DFT results

Calculations on Y₂PtTe [R3m] with LDA yield a D(E) averaged from about 0.2 eV below to about 0.2 eV above E_F of 0.333 states/eV per atom and an average electron speed at the Fermi level of 3.259 10⁵ m/s.